When Ru on Si's site in 4H-SiC (P63mc) (4H polytype, hexagonal (h) Si site, charge +1, 1 unpaired electron, no free-carrier scattering, averaged over directions) is calculated with HSE06 (partly with r2SCAN force constants) + T-matrix and Boltzmann transport (remark: the same calculation in r2SCAN missed its lab check on dopants that give free carriers; the defect's scattering is probably a little low; leaves out scattering by the defect's spin or reorientation; rough, as it's largely extrapolated to long waves; rough, as its electronic state depends on the k-points; the force constants are rough), the κ_ph (T = 300 K, n_def = 1 × 10²¹ cm⁻³) is 62.9 W/(m K).
We ran ωB97M-V/SMD//B3LYP-D4 on the third transition state in the aqueous cleavage of the Ge-O bond of Ge(OH)F2-OSiH3 (a cluster model of SiGe's oxide) by acid hydrolysis with H3O⁺ (3 further explicit waters, etchant at 1 mol/L, associative path; at this point: H transfer) and found that its WBI(Ge–O_leaving) is 0.48, its IAO atomic charge at the Ge centre is 1.84 e and its intrinsic atomic orbital (IAO) charge of the departing oxygen is -0.89 e.
When Mg-doped polar orthorhombic HfO2 (Pca2₁) with Mg on 6.25% of cation sites and charge-compensating vacancies on 3.12% of O sites ((111) film at -2% biaxial strain, one quasi-random Hf30Mg2O62 cell) is calculated with r2SCAN+rVV10, the average Born effective charge of Mg is 2.27 e, the average Born effective charge of Hf is 5.13 e and the average Born effective charge of O is -2.56 e.
We ran HSE06 ΔSCF on r2SCAN geometries on N incorporated on the O sublattice next to S incorporated on the O sublattice (N_O–S_O) in monoclinic gallia (charge +1, on the O site with 3 Ga at 1.84 to 1.94 Å, atom: S with 1 N at 1.73 Å and 3 Ga at 2.26 to 2.31 Å, part of the defect) (remark: such values missed their lab check, which had only other elements) and found that its S 2p binding energy minus that of sulfur substituting for oxygen in charge state 0 is 2.94 eV.
When the aqueous equilibrium [Zr(HPO4)(H2PO4)(OH)(H2O)4] ⇌ [Zr(HPO4)2(OH)(H2O)2]⁻ + 2 H2O + H⁺ (ligand, in any protonation state: phosphate) is calculated with r2SCAN-D4/SMD//B3LYP-D4 with no outer waters and a literature proton hydration energy (remark: the same calculation in ωB97M-V/SMD missed its lab check; the method's mean absolute error on like measurements is 4.0 log units), the ionisation constant pKa at 25 °C is 0.6.
When substitutional Si next to H in an interstitial position (Si_Ge–H_i) in diamond-cubic germanium (at the measured lattice, charge 0, spin 1/2, about C3v symmetry, nucleus: Ge with 4 Ge at 2.43 to 2.45 Å, 3.71 Å from the atom with the most spin, mean of 3 alike) is calculated with HSE06 (remark: this charge is never the stable one; probably depends on the cell's size; the isotropic part lacks core polarization), the a_iso(⁷³Ge) is -15.3 MHz and the b(⁷³Ge) (hyperfine tensor with A∥ = a + 2b) is 0.37 MHz.
We ran rev-vdW-DF2 on the reaction Al(C2H5)3* → Al(C2H5)2* + C2H5* on Al-terminated Al3Ta(110) precovered with 7.2 Cl per nm² (1.4 nm² cell) (remark: the barrier may be far too high, as the path may not begin at the reactant's lowest pose; the surface itself rearranges; counts from the reactant's rearranged layer; the top may be too high, as its layer is in a higher form than the reactant's; may include a further rebuilding of the surface) and found that its Al-C bond length in the transition state (breaking bond) is 3.10 Å, its ν_imag of the transition state (magnitude, slab frozen) is 56 cm^-1, its transition-state net Bader charge of the adsorbate is 0.15 e and its ZPE difference between transition state and initial state is 0.06 eV.
When the elementary step CH2N* → HCN* + H* on the Si-terminated (110) surface of Mo3Si at a preadsorbed Si coverage of 17.7 nm⁻² (1.35 nm² cell) is calculated with r2SCAN+rVV10//rev-vdW-DF2 (remark: the same calculation in rev-vdW-DF2 missed its lab check on clean surfaces' barriers; the surface itself rearranges; the layer rearranges into a lower form than its reference; the search may have missed a lower arrangement of the layer), the reverse activation barrier from the separately adsorbed products is 0.98 eV.
We ran ωB97M-V/SMD//B3LYP-D4 with no outer waters on the ligand exchange reaction [Mo(H2O)6]³⁺ + C2H3O2⁻ → [Mo(C2H3O2)(H2O)5]²⁺ + H2O in water (ligand, in any protonation state: acetate) (remark: this method missed its lab check; the method's mean absolute error on like measurements is 9.3 log units) and found that its log₁₀ K_bind (25 °C) is 13.6 and its standard reaction Gibbs energy at 25 °C is -77.8 kJ/mol.
We ran r2SCAN on an O atom (of a hydroxyl; neighbours Zn at 2.03 Å (which has 4 O), In at 2.22 Å (6 O), In at 2.41 Å (5 O); H at 0.980 Å; 0.98 Å from the defect) at interstitial H (charge +1; as a hydroxyl; nearest metals In at 2.4 Å, Zn at 2.4 Å, In at 2.7 Å, Zn at 2.7 Å and In at 2.7 Å) in amorphous In-Zn oxide (In:Zn = 1:1) (remark: such values missed their lab check; a learned potential made the glass) and found that its C_Q(¹⁷O) is -4.72 MHz and its η (EFG) is 0.39.
We ran RPBE//rev-vdW-DF2 on the reaction IrF* → Ir* + F* on Al/Ir-terminated IrAl(110) precovered with 15.6 Al per nm² (1.02 nm² cell) (remark: this method puts whole depositions too far uphill; the surface itself rearranges) and found that its ΔE of reaction with adsorbates at infinite separation is -0.76 eV.
We ran r2SCAN on HSE06 geometries on C incorporated on the Al sublattice next to Zn incorporated on the Al sublattice (C_Al–Zn_Al) in α-aluminium oxide (R-3c) (charge +3, spin 3/2, about C3 symmetry) (remark: a state with opposed spins is lower; the ground state is unsure) and found that its net unpaired spin on all aluminum atoms combined is -0.04 electrons, its net unpaired spin on all carbon atoms combined is 0.00 electrons, its net unpaired spin on all oxygen atoms combined is 3.04 electrons and its net unpaired spin on all zinc atoms combined is 0.00 electrons.